| Formula | System | Functional | Theoretical band-gap energy [eV] | expt. |
|---|---|---|---|---|
| wolframite-type scandium tantalate | (001) face, 5.1 Å film | RPBE | 2.98 | - |
| zinc blende silicon carbide | - | GW (G₀W₀@PBEsol) | 2.25 | band gap = 2.2 eV (3C, bulk) |